compound & symmetry & system & theory & remark & result & experiment \\
\hline
Sr$_2$YSbO$_6$ & R-3 & - & HISS & - & calculated E$_g$^dir 6.995 eV & - \\
Na4SnSe4 & P-421c & (001) surface, 10.9 Å film & HSE06 hybrid DFT & - & calculated E$_g$^dir 2.617 eV & - \\
ScAlCl$_6$ & R3 & isolated sheet, thickness of 2 layers & HSE06 hybrid DFT & - & calculated E$_g$^dir 5.362 eV & - \\
CsTl2NbTe4 & I-42m & - & HISS & - & calculated E$_g$^dir 2.498 eV & - \\
ZnTe & R-3m & isolated sheet, thickness 1 layer & DFT-LDA & - & calculated E$_g$^dir 1.208 eV & bulk ZnTe (F-43m): band gap = 2.26 eV (298 K) \\
Ba$_2$HgAsBi & Cmc2$_1$ & - & HISS & - & calculated E$_g$^dir 0.282 eV & - \\
KLiTlSb(11-20) surface & R3m & slab thickness = 7.1 Å & HSE06 hybrid DFT & - & calculated E$_g$^dir 0.868 eV & - \\
LiBa$_2$CuP$_2$ & P-6m2 & - & HSE06 hybrid DFT & - & calculated E$_g$^dir 1.264 eV; direction-averaged hole mass m$_h$ (harmonic mean) 0.237 m0 & - \\
V$_2$SiN$_2$S$_2$(11-20) surface & P-6m2 & slab thickness = 7.5 Å & r2SCAN meta-GGA & doubtful: the gap is so narrow that the bands may be crossed or inverted & calculated E$_g$^dir 0.082 eV & - \\
Rb2Sb2Al2O7 & P-3m1 & (10-11) surface, 12.7 Å film & HSE06 hybrid DFT & - & calculated E$_g$^dir 3.252 eV & - \\
Pd$_2$Se$_3$ & Cmcm & isolated sheet, thickness 1 layer & evGW0@r2SCAN & - & calculated E$_g$^dir 1.739 eV & - \\
Cd$_3$Zn$_2$Se$_2$Te$_3$(100) surface & Imm2 & slab thickness = 6.5 Å & HSE12s & - & calculated E$_g$^dir 2.105 eV & - \\
YF$_3$ & P-3c1 & - & AM05 & - & calculated E$_g$^dir 7.512 eV & - \\
HfTiS$_2$Se$_2$ & Pm & isolated sheet, thickness of 2 layers & r2SCAN+D3(BJ) & - & calculated E$_g$^dir 0.394 eV & - \\
ScCuOS & R-3m & - & BEEF-vdW & - & calculated E$_g$^dir 1.808 eV & - \\
Ca$_2$AgAuAs$_2$(11-20) surface & P-6m2 & slab thickness = 4.4 Å & HSE12s & - & calculated E$_g$^dir 1.190 eV & - \\